DFT results

gas-phase ion-pair formation e⁻ + Ti(OMe)2 → Ti(OMe)⁺ + OCH3⁻ + e⁻ by CCSD(T)//ωB97X-D3(BJ) (remark: not checked against measurements) -> thermodynamic threshold (T = 0 K) 9.73 eV
single gas-phase pair of neutral Y and Xe atoms, lowest potential curve found, separated-atom asymptote set to zero by scalar-relativistic MP2 (remark: not checked against measurements; less sure, as one determinant describes the pair poorly) -> interaction energy ΔE_int at 2 Å 9.514 eV
bare TiN(100), reaction Ru(EtCp)2 → C14H17Ru* + H* (by C-H scission, on the surface's metal atoms; Ru(EtCp)2 = bis(ethylcyclopentadienyl)ruthenium) at a full inhibitor layer of hexamethyldisilazane (bound by SiMe3(NHSiMe3) → Si2C6H18N* + ½ H2; 1.7 per nm²), 1.78 nm² cell by optB88-vdW//r2SCAN+rVV10 (remark: not checked against measurements; its electronic state is in doubt) -> transition-state level, with the zero of energy at the separated reactants 1.24 eV, Ea from the adsorbed state 2.49 eV, transition-state energy difference between the inhibited and uninhibited surfaces (inhibited − uninhibited, each at its best site) 1.03 eV, ΔEr for forming the adsorbed products from the non-interacting reactants 0.60 eV
monoclinic ZrO2 (space group P21/c), Ge on Zr's site, charge -2, atom: Ge with 3 O at 1.94 to 2.03 Å, part of the defect by DFT (r2SCAN) -> net Bader charge on Ge in the ground state 1.43 e
α-quartz silica, interstitial C (C_i), charge -2, atom: O with 1 C at 1.45 Å and 1 Si at 1.72 Å, part of the defect by HSE06 ΔSCF on r2SCAN geometries (remark: such values missed their lab check) -> O 1s core-level shift relative to the perfect crystal -4.21 eV
the gas-phase dissociative ionization e⁻ + WOCl4(AsH3) → WCl4(AsH3)⁺ + O + 2 e⁻ by r2SCAN-D4//ωB97X-D3(BJ) (remark: not checked against measurements) -> thermodynamic threshold (T = 0 K) 13.64 eV
gas-phase reaction ZnMeBr → ZnMe + Br by a collision-limit estimate on ωB97M-V//PBE0-D3(BJ) (remark: not checked against measurements) -> maximum possible log10 k∞ at 200 °C, k∞ in s⁻¹ -27.0, maximum possible log10 k∞ at 300 °C, k∞ in s⁻¹ -19.4, maximum possible log10 k∞ at 400 °C, k∞ in s⁻¹ -14.1
amorphous HfO2 film surface with an areal OH density of 6.7/nm², reaction [C5H7O2]* + HfCp2Cl2 → Cl* + [C5H7O2]Hf(C5H5)2Cl* (HfCp2Cl2 = dichlorobis(cyclopentadienyl)hafnium) at a full inhibitor layer of acetylacetone (enol) (bound by Hacac + OH* → C5H7O2* + H2O; 3.3 per nm²), 1.19 nm² supercell, gas pressure 10 Pa by transition-state theory on rev-vdW-DF2//r2SCAN+rVV10 (remark: not checked against measurements; from a constrained structure, not a true saddle; one patch of a glass that a learned potential made; with estimated vibrations) -> Arrhenius activation energy of the reaction from the adsorbed state at 250 °C 2.20 eV, log k (base 10, k in s⁻¹) for the surface reaction from the adsorbed state at 250 °C -7.7, lg(k_rev/s⁻¹), T = 250 °C -1.6, log10(forward TOF / s⁻¹) at 250 °C, without the back reaction -16.4